Formula	Functional	Remark	Result
reaction Mo(Cp)* → Mo* + (Cp)* on Mo(111)	rev-vdW-DF2	DFT didn't follow the whole path	Mo-C distance in the transition state (breaking bond) 3.16 Å; magnitude of the transition state's imaginary frequency (rigid slab) 109 cm-1; net Bader charge on the adsorbate in the transition state -0.86 e; zero-point correction to the forward barrier -0.12 eV
the reaction MoCpN* → MoN* + (Cp)* on Mo/N-terminated β-Mo2N(001)	rev-vdW-DF2	DFT didn't follow the whole path	Mo-C distance in the transition state (breaking bond) 2.98 Å; magnitude of the transition state's imaginary frequency (rigid slab) 47 cm-1; net Bader charge on the adsorbate in the transition state -1.22 e; zero-point correction to the forward barrier -0.08 eV
reaction MoH(Cp)* → MoH* + (Cp)* on Si-terminated hexagonal MoSi2(10-11)	rev-vdW-DF2	the saddle has no imaginary mode on a rigid slab	Mo-C distance in the transition state (breaking bond) 3.67 Å; net Bader charge on the adsorbate in the transition state -0.87 e; zero-point correction to the forward barrier -0.06 eV